Calculated properties

DFT (r2SCAN) gives the Ta-V-Mo compound TaV$_{2}$Mo (space group P4/mmm) an absorption of a small sphere in water (400 to 700 nm) of 11 μm²/μm³ and an absorption of a small sphere in water (700 to 1350 nm) of 4.8 μm²/μm³.

DFT (r2SCAN) gives silver gold germanide (Ag$_{4}$Au$_{3}$Ge) (space group Immm) an absorption of a small sphere in water (400 to 700 nm) of 22 μm²/μm³ and an absorption of a small sphere in water (700 to 1350 nm) of 3.0 μm²/μm³.

DFT (r2SCAN) predicts that barium copper silicide (BaCu$_{4}$Si$_{2}$) (space group Cmmm) has an absorption of a small sphere in water (400 to 700 nm) of 23 μm²/μm³ and an absorption of a small sphere in water (700 to 1350 nm) of 9.7 μm²/μm³.

DFT (r2SCAN) gives calcium nickel silicide (Ca$_{3}$Ni$_{2}$Si$_{7}$) (space group Cmmm) an absorption of a small sphere in water (400 to 700 nm) of 15 μm²/μm³ and an absorption of a small sphere in water (700 to 1350 nm) of 5.7 μm²/μm³.

DFT (r2SCAN) predicts that lanthanum rhodium tin silicide (LaRh$_{6}$Sn$_{3}$Si) (space group P$\bar{6}$m2) has an absorption of a small sphere in water (400 to 700 nm) of 15 μm²/μm³ and an absorption of a small sphere in water (700 to 1350 nm) of 4.5 μm²/μm³.

DFT (r2SCAN) predicts that the Sr-Au-Sn compound Sr$_{3}$Au$_{2}$Sn$_{3}$ (space group Cmcm) has an absorption of a small sphere in water (400 to 700 nm) of 16 μm²/μm³ and an absorption of a small sphere in water (700 to 1350 nm) of 6.3 μm²/μm³.

DFT (r2SCAN) predicts that calcium platinum silicide (Ca$_{3}$Pt$_{2}$Si$_{4}$) (space group C2/m) has an absorption of a small sphere in water (400 to 700 nm) of 18 μm²/μm³ and an absorption of a small sphere in water (700 to 1350 nm) of 6.3 μm²/μm³.

r2SCAN+rVV10 predicts that cesium copper americium bromide (Cs$_{2}$CuAmBr$_{6}$) (space group Fm$\bar{3}$m) has an absorption of a small sphere in water (400 to 700 nm) of 0.78 μm²/μm³ and an absorption of a small sphere in water (700 to 1350 nm) of 1.1 μm²/μm³.

DFT (r2SCAN) gives scandium magnesium iridium germanide (Sc$_{3}$Mg$_{3}$IrGe$_{2}$) (space group P$\bar{6}$2m) an absorption of a small sphere in water (400 to 700 nm) of 14 μm²/μm³ and an absorption of a small sphere in water (700 to 1350 nm) of 5.6 μm²/μm³.

DFT (r2SCAN) gives the W-Ru compound WRu$_{3}$ (space group P6$_{3}$/mmc) an absorption of a small sphere in water (400 to 700 nm) of 6.6 μm²/μm³ and an absorption of a small sphere in water (700 to 1350 nm) of 3.4 μm²/μm³.

DFT (r2SCAN) gives the Ac-Ag-In compound Ac$_{2}$Ag$_{2}$In (space group Cmmm) an absorption of a small sphere in water (400 to 700 nm) of 21 μm²/μm³ and an absorption of a small sphere in water (700 to 1350 nm) of 6.6 μm²/μm³.

DFT (r2SCAN) gives palladium aluminum antimonide (Pd$_{8}$AlSb$_{2}$) (space group C2/m) an absorption of a small sphere in water (400 to 700 nm) of 21 μm²/μm³ and an absorption of a small sphere in water (700 to 1350 nm) of 5.7 μm²/μm³.

DFT (r2SCAN) gives RhTeS (space group P2$_{1}$/c) an absorption of a small sphere in water (400 to 700 nm) of 9.9 μm²/μm³ and an absorption of a small sphere in water (700 to 1350 nm) of 7.7 μm²/μm³.

DFT (r2SCAN) predicts that the Pd-Cu-Au compound Pd$_{2}$Cu$_{2}$Au$_{3}$ (space group C2/m) has an absorption of a small sphere in water (400 to 700 nm) of 21 μm²/μm³ and an absorption of a small sphere in water (700 to 1350 nm) of 5.1 μm²/μm³.

DFT (r2SCAN) gives the Hf-Ga compound Hf$_{3}$Ga$_{4}$ (space group Cmcm) an absorption of a small sphere in water (400 to 700 nm) of 13 μm²/μm³ and an absorption of a small sphere in water (700 to 1350 nm) of 6.1 μm²/μm³.

DFT (r2SCAN) gives the La-Pt-In compound LaPtIn (space group P$\bar{6}$2m) an absorption of a small sphere in water (400 to 700 nm) of 18 μm²/μm³ and an absorption of a small sphere in water (700 to 1350 nm) of 5.8 μm²/μm³.

DFT (r2SCAN) gives MgAg8Ga4 (space group C2/m) an absorption of a small sphere in water (400 to 700 nm) of 15 μm²/μm³ and an absorption of a small sphere in water (700 to 1350 nm) of 2.7 μm²/μm³.

r2SCAN+rVV10 predicts that lanthanum magnesium cobalt telluride (La$_{2}$MgCoTe) (space group P4/mmm) has an absorption of a small sphere in water (400 to 700 nm) of 14 μm²/μm³ and an absorption of a small sphere in water (700 to 1350 nm) of 8.9 μm²/μm³.

DFT (r2SCAN) predicts that rhodium palladium phosphide (RhPdP) (space group Pnma) has an absorption of a small sphere in water (400 to 700 nm) of 13 μm²/μm³ and an absorption of a small sphere in water (700 to 1350 nm) of 4.5 μm²/μm³.

DFT (r2SCAN) predicts that CaPd8Ga4 (space group I4/mmm) has an absorption of a small sphere in water (400 to 700 nm) of 19 μm²/μm³ and an absorption of a small sphere in water (700 to 1350 nm) of 5.2 μm²/μm³.

DFT (r2SCAN) gives strontium rhodium palladium arsenide (SrRhPdAs$_{2}$) (space group I$\bar{4}$m2) an absorption of a small sphere in water (400 to 700 nm) of 25 μm²/μm³ and an absorption of a small sphere in water (700 to 1350 nm) of 7.8 μm²/μm³.

DFT (r2SCAN) gives barium hafnium copper arsenide (BaHf$_{2}$CuAs$_{4}$) (space group Cmcm) an absorption of a small sphere in water (400 to 700 nm) of 15 μm²/μm³ and an absorption of a small sphere in water (700 to 1350 nm) of 5.5 μm²/μm³.

DFT (r2SCAN) gives palladium copper antimonide (PdCuSb$_{4}$) (space group P2$_{1}$/c) an absorption of a small sphere in water (400 to 700 nm) of 9.9 μm²/μm³ and an absorption of a small sphere in water (700 to 1350 nm) of 3.1 μm²/μm³.

DFT (r2SCAN) gives aluminum germanide (Al$_{8}$Ge) (space group I4/mmm) an absorption of a small sphere in water (400 to 700 nm) of 2.6 μm²/μm³ and an absorption of a small sphere in water (700 to 1350 nm) of 0.92 μm²/μm³.

DFT (r2SCAN) gives the Mo-Rh-Ir compound MoRhIr$_{4}$ (space group Cmmm) an absorption of a small sphere in water (400 to 700 nm) of 6.7 μm²/μm³ and an absorption of a small sphere in water (700 to 1350 nm) of 2.1 μm²/μm³.

DFT (r2SCAN) gives Ni2ZrGa (space group P63/mmc) an absorption of a small sphere in water (400 to 700 nm) of 12 μm²/μm³ and an absorption of a small sphere in water (700 to 1350 nm) of 7.1 μm²/μm³.

r2SCAN+rVV10 gives KLiLaTe4 (space group P4/nmm) an absorption of a small sphere in water (400 to 700 nm) of 28 μm²/μm³ and an absorption of a small sphere in water (700 to 1350 nm) of 5.5 μm²/μm³.

DFT (r2SCAN) gives hafnium cobalt phosphide (HfCo$_{6}$P$_{4}$) (space group P$\bar{6}$m2) an absorption of a small sphere in water (400 to 700 nm) of 11 μm²/μm³ and an absorption of a small sphere in water (700 to 1350 nm) of 4.0 μm²/μm³.

r2SCAN+rVV10 gives Ba4InI2Br (space group P2/m) an absorption of a small sphere in water (400 to 700 nm) of 25 μm²/μm³ and an absorption of a small sphere in water (700 to 1350 nm) of 16 μm²/μm³.

DFT (r2SCAN) predicts that Mn2AsP (space group Pmma) has an absorption of a small sphere in water (400 to 700 nm) of 22 μm²/μm³ and an absorption of a small sphere in water (700 to 1350 nm) of 6.1 μm²/μm³.

DFT (r2SCAN) gives Cu2AuIn4 (space group R-3m) an absorption of a small sphere in water (400 to 700 nm) of 9.6 μm²/μm³ and an absorption of a small sphere in water (700 to 1350 nm) of 2.2 μm²/μm³.

DFT (r2SCAN) predicts that lanthanum platinum tin germanide (La$_{2}$Pt$_{3}$SnGe$_{4}$) (space group P$\bar{4}$m2) has an absorption of a small sphere in water (400 to 700 nm) of 14 μm²/μm³ and an absorption of a small sphere in water (700 to 1350 nm) of 5.8 μm²/μm³.